DFT results

We ran BEEF-vdW on rescaled rev-vdW-DF2 geometries on Zn_Pt in PtSi(011) (Si-terminated, site depth 1.0 Å) (lattice constants ordered b < a < c, zinc displaced from the site upon relaxation) (remark: the same calculation in rev-vdW-DF2 missed its lab check on pure metals) and found that its formation energy of substitutional Zn on the Pt site (referenced to the elemental solids) is 1.39 eV and its E_segr from a like site at 4.0 Å depth to this site (negative if exothermic) is -0.66 eV.
When the Al–vacancy pair in diamond cubic Si (spin state with total moment 2 μB for defect charge -1 and 1 μB for defect charge -2) is calculated with DD-r2SCAN (remark: the spin is unsure; it has rearranged away from the named sites; from an extrapolated curve; such barriers missed their lab check, and real ones can be far lower), the ΔEb for electron capture, q = -1 (classical, from potential energy curves along the configuration coordinate) is 0.01 eV.
When a C atom (bonded to H and 3 F) of intact adsorbed CHF3 on bare (0001) surface of α-Al₂O₃ (adsorbed at an areal density of 0.73/nm²) is calculated with r2SCAN ΔSCF on r2SCAN+rVV10 geometries (remark: its lab check passed, but had no case like this; less sure, as electrons probably drifted into a level that the hole pulls down), the C 1s binding energy (referenced to the vacuum level of the adsorbate-free surface, calibrated to one measured line) is 298.22 eV.
When the band of the skeletal bend at Mo bonded to five F and three Ru (mixed with the skeletal bend at Ru bonded to F and 9 Ru; Ru-F stretch of F bonded to Mo and Ru; 5 modes per cell) at the reacting site after the step MoF6 → MoF5* + F* on bare ruthenium (0001) substrate (cell covering 1.0 square nanometres) is calculated with r2SCAN+rVV10 (remark: such values missed their lab check in r2SCAN+rVV10; the product may have lower forms), the lowest harmonic frequency in the band is 317 cm⁻¹ and the harmonic frequency ω of the band's highest-frequency mode is 392 cm⁻¹.
When the transition state for F diffusion into Al(111) (2.0 F/nm², most stable surface site ↔ most stable subsurface site within the top 2.15 Å) is calculated with rev-vdW-DF2, the maximum displacement of the host atoms is 0.33 Å and the lattice distortion energy of the host is 0.65 eV.
When orthorhombic Ca₂Pd₂Ge [Fdd2, No. 43] (r2SCAN-relaxed structure, c < a < b) is calculated with LAK + Boltzmann transport with a constant mean free path (remark: the same calculation in r2SCAN missed its lab check; the mean Hall coefficient's sign depends on the scattering that is assumed; so anisotropic that a polycrystal's value can lie far from the mean), the ordinary RH (B ∥ a, B → 0, 295 K) is -70.1 ×10⁻¹⁰ m³/C, the ordinary low-field Hall coefficient RH for B ∥ b at 295 K (negative for electrons) is -56.3 ×10⁻¹⁰ m³/C, the ordinary weak-field Hall coefficient at 295 K with the field along the c axis (negative for electron-like carriers) is -2.78 ×10⁻¹⁰ m³/C and the ordinary Hall effect (OHE) coefficient averaged over orientations at 295 K (weak field, negative for electrons) is -43.1 ×10⁻¹⁰ m³/C.
When the gas-phase ion-pair formation e⁻ + HfI(NMe2) → Hf(NMe2)⁺ + I⁻ + e⁻ is calculated with CCSD(T)//ωB97X-D3(BJ) (remark: not checked against measurements; spin-contaminated), the thermodynamic threshold energy at 0 K is 6.67 eV.
We ran HSE06 on a Ge dopant on a Hf site in triclinic ordered Hf₀.₅Zr₀.₅O₂ [P-1, No. 2] (ordered alloy) and found that its minimum stable charge q_min is -2 e.